intermetallic VTcGa (P4/mmm, No. 123)
functional: r2SCAN meta-GGA
E_form: -0.25 eV per atom

MgHg2Se3 (Imm2)
functional: r2SCAN+rVV10
E_form: -0.62 eV per atom